First-principles data

| formula | symmetry | case | method | lowest zone-center optical phonon frequency (negative if imaginary) [1/cm] |
|---|---|---|---|---|
| In4Se5S | Cm | +2.4% uniaxial strain along [010] | r2SCAN+D3(BJ) | -25.10 |